Computed values

We ran DFT (r2SCAN) on a Ga atom (bonded to 4 O; 3.79 Å from the defect) at interstitial H (charge +1; as a hydroxyl; nearest metals Ga at 2.4 Å, Ga at 2.5 Å, Ga at 2.9 Å, Ga at 3.1 Å and Zn at 3.3 Å) in amorphous gallium zinc oxide with an atomic Ga:Zn ratio of 5:1 (remark: not checked against measurements; a learned potential made the glass; without the cell's charged background, about 0.2 eV higher per unit of positive charge; with the core hole its sign may differ) and found that its initial-state Ga 1s binding energy relative to the average for gallium in the defect-free film is 0.54 eV and its Ga 1s BE shift (initial state only, same atom, defective minus pristine) is 0.01 eV. When interstitial Rh in amorphous Nb2O5 (charge state 0, averaged over the lowest-energy site in each cell) is calculated with DFT (r2SCAN) (remark: not checked against measurements; a learned potential made the glass; an electronic state is unsure; the glass settled further in some cells), the E_sol (ref. bulk Rh) is 1.77 eV and the dissolution energy with respect to a free Rh atom is -3.64 eV. We ran RPBE on Mg diffusion along the Σ17 (410)[001] symmetric tilt grain boundary in fcc Cu (remark: the same calculation in r2SCAN missed its lab check) and found that its activation energy for diffusion along [1-40] (including any defect formation energy) is 1.91 eV. We ran r2SCAN+rVV10 on the reaction H(g) + NH2* → NH* + H2(g) (abstraction by a radical) at a surface Si atom on otherwise H-covered 3C-SiC(001)-2×1 (a neighbouring Si bears H, 1.52 nm² cell) (remark: this method missed its lab check on barriers) and found that its transition-state energy relative to the separated reactants is 0.26 eV and its energy barrier of the reverse surface reaction, from adsorbed products is 0.51 eV. We ran rev-vdW-DF2 on AlClI2* on Al/Co-terminated CoAl(110) precovered with 6.6 Cl*/nm² (cell cross-section 0.91 nm^2) (remark: this method missed its lab check on clean surfaces; the layer rearranges into a higher form than its reference, and a lower one may exist; an adsorbate has partly split; an adsorbed state may be short-lived) and found that its adsorption energy difference from the bare surface (positive if weaker) is 2.53 eV. We ran r2SCAN ΔSCF on HSE06 geometries on an O atom (bonded to 2 Al at 1.83 to 1.85 Å and 1 Ga at 2.02 Å; 4.4 Å from the defect's centre; 1.0 Å into the amorphous Al2O3 from the interface) at an O vacancy (charge +2; 0.8 Å into the β-Ga2O3 from the interface) in a stack of amorphous Al2O3 on (-201) β-Ga2O3 (remark: atoms' shifts narrowly missed their lab check; one small model of the interface; the glass has partly ordered; includes a wider rearrangement of the stack) and found that its O 1s core-level shift relative to the same atom in the defect-free structure is 1.12 eV. When a Si–Au defect pair (Si_i–Au_Si) in diamond cubic Si (total magnetic moment 0 μB for q = +1 and 1 μB for q = 0) is calculated with hybrid DFT (HSE06) (remark: it has rearranged away from the named sites; one charge is never the lowest (negative U); one vibration describes it poorly; such values missed their lab check), the Huang–Rhys factor in charge state +1, starting from the geometry of charge state 0 is 20, the effective mode energy in charge state +1, one-dimensional +1/0 configuration coordinate is 6 meV and the effective mode energy in charge state 0, one-dimensional +1/0 configuration coordinate is 8 meV. When the band of the rock of CH3 bonded to Al (mixed with the Al-C stretch of CH3 bonded to Al; 2 modes per cell) at the reacting site before the step Cl* + AlMe2* → AlMe2Cl (earlier: AlMe2Cl monomer dissociates at its bond to Cl) on bare Ir(111) (1.0 nm² cell) is calculated with r2SCAN+rVV10, the weight of the assigned motion in the band is 76 %. We ran HISS on an extra oxygen atom in an interstitial position near the SiO2/SiC(11-20) boundary (4H polytype) (1.7 Å into the 4H-SiC from interface 2, bonded to 3 Si at charge +2, bonded to 1 C + 1 Si at charge -2) (remark: one site in one model; a metastable level in HSE06; includes a wider rearrangement of the stack; the same calculation in HSE06 missed its lab check) and found that its E(0/-1) − EV in terms of the 4H-SiC valence band edge is 3.46 eV and its E(-1/-2) − EV in terms of the 4H-SiC valence band edge is 3.50 eV. We ran DFT (r2SCAN) on ZnO:Ti (P63mc, [Ti] = 2.6×10²¹ cm⁻³, 6.25% of Zn sites) (q = 0 dopants in a periodic supercell, undoped-host r2SCAN lattice parameters, site symmetry Cs, scalar-relativistic) (remark: not checked against measurements; another form is close in energy, and other methods may prefer it) and found that its energy of the lowest majority-spin VBM-derived level relative to the undoped VBM is -0.592 eV, its spectral weight of the lowest level of the split valence band edge (majority spin) is 8 %, its dopant-induced shift ΔE of the second-lowest sublevel of the majority-spin valence-band edge is -0.024 eV and its majority-spin spectral weight of the second-lowest level of the split valence band edge is 73 %. We ran r2SCAN+rVV10 on a 2-atom Nb cluster on Ag(111) (lowest flat-lying form) and found that its shortest Nb-Nb distance in the cluster is 2.08 Å, its closest contact with a surface Ag atom is 2.76 Å, its net Bader charge of the cluster is 0.84 e, its ms of the cluster (Hirshfeld, net) is 0.4 μB and its adhesion energy of the cluster to the support, without cluster relaxation energy (positive = attractive) is 4.38 eV. We ran finite-field PBEsol on those unreacted N-H bonds that were held in place (6 per cell) around the step N-H* + SiMe3(NMe2) → N-SiMe3* + HNMe2 on amorphous Si3N4 slab bearing 4.3 NH2 and 4.3 NH per square nanometer of surface (supercell cross-section 1.2 nm²) (remark: not checked against measurements; one small patch, and a learned potential made the glass; each bond is taken as a local mode) and found that its total IR intensity of their stretching modes before the reaction step (electric field normal to the surface) is 95 km/mol. When wurtzite ZnO with Na on 4.17% of the cation sites and Y on 4.17% of the cation sites (stress-free, one quasi-random Zn44Na2Y2O48 cell, uniform polarization reversal through the layered hexagonal structure) is calculated with HSE06 on r2SCAN+rVV10 geometries, the calculated band gap (at the transition state) is 2.68 eV. We ran ωB97M-V//ωB97X-D3(BJ) on the gas-phase dissociative electron attachment e⁻ + MgH(NiPr2) → Mg(NiPr2)⁻ + H (remark: not checked against measurements) and found that its 0 K thermochemical limit for the reaction is 2.09 eV. We ran HSE06-D3(BJ)//r2SCAN+rVV10 on the reaction O-H* + In(NMe2)3 → O-In(NMe2)2* + HNMe2 (first ligand exchange) on α-cristobalite SiO2(101) slab with 4.9 single Si–OH groups per square nanometer of surface (slab area 1.63 nm² per cell) (remark: r2SCAN+rVV10 missed its lab check on barriers; no saddle was found; other bonds change too) and found that its overall Ea (max. rise from any state to a later state, incl. desorption) is 0.92 eV. We ran RPBE on a single yttrium adatom on a bare RuAl(110) surface (remark: the same calculation in r2SCAN+rVV10 missed its lab check on barriers) and found that its adatom migration barrier for hopping in the most favourable direction is 0.494 eV and its adatom migration barrier for hopping in the second most favourable direction is 0.706 eV. When one molybdenum atom incorporated on the titanium sublattice of TiSi at 3.1 Å below the Si/Ti-terminated (210) face (lattice parameters b < c < a) is calculated with RPBE on rescaled rev-vdW-DF2 geometries (remark: the same calculation in rev-vdW-DF2 missed its lab check on pure metals), the energy to replace one titanium atom with molybdenum using the elemental solids as reservoirs is 0.78 eV and the ΔE_seg (this site minus the equivalent site at 5.1 Å depth) is -0.09 eV. We ran PBEsol on r2SCAN geometries on the recoil ejection of HfF from the surface of non-crystalline HfO2 bearing 6.7 OH nm⁻², then with F in place of OH at 6.7 nm⁻² (Hf at z_top − 3.49 Å (z_top = highest atom), HfF kicked as one unit along the outward normal with its shared ligands, bonded to the surface via 4 Hf-O, 2 Hf-F and 1 F-Hf, A = 1.19 nm², T = 0 K) (remark: not checked against measurements; a learned potential made the glass) and found that its ΔE for removal of neutral HfF to infinity (all atoms frozen) is 21.36 eV. We ran PBEsol ΔSCF on r2SCAN+rVV10 geometries on an F atom (in C4F2; bonded to C; F-C 1.35 Å) of reacted hexafluorobutadiene (split into 4 × F (on Ta) and C4F2 (on Ta)) on Ta(110) (clean surface) (at a coverage of 0.81/nm²) (remark: its lab check passed, but had no case like this; other products may be lower) and found that its EB(F 1s) (EF = 0, calibrated to one experimental line) is 685.95 eV. When an O atom (neighbours Zn at 1.94 Å (which has 4 O), Zn at 1.95 Å (4 O), In at 2.01 Å (5 O); 2.44 Å from the defect) at an O vacancy holding two H (charge 0; as two H on metals; the missing O was bonded to 1 In and 2 Zn; nearest metals Zn at 2.0 Å, In at 2.1 Å, Zn at 2.3 Å, In at 3.4 Å and In at 3.4 Å) in amorphous indium zinc oxide with an atomic In:Zn ratio of 2:1 is calculated with r2SCAN ΔSCF (remark: not checked against measurements; a learned potential made the glass), the O 1s BE shift vs. mean O BE of the defect-free film is -0.25 eV. We ran DFT (r2SCAN) on an O atom (bonded to 1 In and 2 Ga; 2.81 Å from the defect) at an O vacancy (charge 0; the missing O was bonded to 1 In and 2 Ga; nearest metals Ga at 1.5 Å, Ga at 1.7 Å, In at 2.7 Å, Ga at 3.3 Å and Zn at 3.6 Å) in non-crystalline In–Ga–Zn oxide with [In]:[Ga]:[Zn] = 3:2:1 (remark: not checked against measurements; a learned potential made the glass; with the core hole its sign may differ) and found that its initial-state O 1s binding energy relative to the average for oxygen in the defect-free film is 0.22 eV and its O 1s BE shift (initial state only, same atom, defective minus pristine) is 0.04 eV. We ran r2SCAN+rVV10 on the reaction PH2C(CH3)3(g) → PHC(CH3)3* + H* (dissociative adsorption; PHC(CH3)3 goes to the Ga atom and H to the As atom) at two bonded surface atoms (bare Ga and bare As) on clean GaAs(111)A-2×2 (1.66 nm² cell) and found that its q_Bader of the reacting Ga atom at the TS is 0.71 e, its q_Bader of the reacting As atom at the TS is -0.55 e, its q_Bader of the reacting P atom at the TS is 0.71 e and its q_Bader of the reacting H atom at the TS is 0.02 e. When a H–W defect pair (H_i–W_Hf) in hafnium zirconium oxide HfZrO4 in #7 (polar orthorhombic phase, Hf and Zr in alternate (001) planes, charge -1, C1 symmetry, local vibrational mode: the 2nd highest of 3) is calculated with DFT (r2SCAN), the fractional contribution of the defect's hydrogen atom to the kinetic energy of the mode is 0.98. We ran DFT (r2SCAN) on a free-standing 1.35 nm diameter [010] nanowire of PtSi in Pnma (34 atoms per repeat, as Pt17Si17) and found that its g(EF), electronic density of states per atom at the Fermi level is 0.480 states/(eV atom). When a free-standing (111) slab of polar orthorhombic (Pca21) Hf0.5Zr0.5O2 with 6 cation layers (polar axis c, Hf and Zr in alternate planes, with 1 × (OH⁻ added on the positive face and H⁺ added on the negative face), doped with 1 La for Hf and 1 interstitial H per 45 Å² cell, dopants in the outermost cation layer at the polarization's positive face) is calculated with PBEsol on r2SCAN+rVV10 geometries (remark: not checked against measurements), the energy to dissolve hexagonal La2O3 along with H2O in the host and precipitate monoclinic HfO2 is -2.113 eV per La. We ran DFT (r2SCAN) on an In atom (bonded to 6 O; 3.44 Å from the defect) at an O vacancy with one H 2.3 Å away (charge -1; as H on metal; the missing O was bonded to 2 In and 1 Ga; the metals nearest to the vacant site are Ga at 1.4 Å, In at 1.8 Å, In at 2.2 Å, Ga at 3.3 Å and Zn at 3.5 Å) in a-InGaZnO4 model prepared by cooling at 3 K/ps (remark: such values missed their lab check, which had only other elements; a learned potential made the glass; metals trap two of the electrons, and in HSE06 such forms are almost never as stable as charge +1) and found that its quadrupole coupling constant C_Q of ¹¹⁵In is 133 MHz and its quadrupolar asymmetry parameter ηQ is 0.61. When the reaction N-H* + TiCl4 → N-TiCl3* + HCl (first ligand exchange) on GaN(10-10) terminated by Ga–NH2 and N–H groups (one per surface Ga and N, respectively) (slab area 0.99 nm² per cell) is calculated with r2SCAN+rVV10, the ε_HOMO of the starting slab relative to the vacuum level is -5.08 eV, the lowest unoccupied energy level of the starting slab with respect to vacuum is -2.52 eV, the highest occupied level of the slab relative to the vacuum level after the reaction and removal of any gaseous product is -6.62 eV and the E_LUMO of the reacted slab vs. vacuum (any gas-phase product removed) is -4.10 eV. We ran DFT (r2SCAN) on vacancy-mediated Na diffusion in tetragonal Ru2Al3 intermetallic in #139 (on the Al sublattice, in a pair with one Al vacancy) (remark: not checked against measurements; an upper bound; activation energies built on it missed their lab check) and found that its migration energy in the (001) plane is 1.38 eV, its upper bound on the 3D migration barrier is 3.77 eV and its E_saddle,max (solute hops) − E_min (solute–vacancy pair) is 0.26 eV. We ran HSE06-D3(BJ)//r2SCAN+rVV10 on the reaction Ni* + F* + Si(CH3)3(OCH3)(g) → Ni(OCH3)* + SiF(CH3)3(g) at a top Ni atom (originally bonded to 5 F) on (110) surface of NiF2 (1.20 nm^2 surface supercell) (remark: not checked against measurements) and found that its reaction energy for uptake of the ligand is -0.49 eV. When SiHCl3* → SiCl3* + H* on Rh(100) is calculated with r2SCAN+rVV10//rev-vdW-DF2 (remark: not checked against measurements), the reaction energy at infinite separation of the adsorbed species is -2.08 eV. We ran hybrid DFT (HSE06) on N on O's site with added H near the interface of amorphous SiO2 on amorphous InGaZnO4 (1.1 Å into the amorphous InGaZnO4 from interface 2) (remark: one site in one model; this method missed its lab check) and found that its a_iso (14N, atom with the most spin, q = +1) is 31.4 MHz. We ran LAK on r2SCAN geometries on SiGe (F-43m) with 6.25% of the Ge atoms replaced by Be (1.5×10²¹ cm⁻³) (ordered-alloy model without spin-orbit coupling, periodic arrangement of neutral dopant atoms, undoped bulk r2SCAN cell dimensions) (remark: not checked against measurements) and found that its impurity potential seen by holes 0.36 eV from EV at a crystal momentum transfer of 0.80 Å⁻¹ (rms matrix element × V_cell) is 110 eV Å³.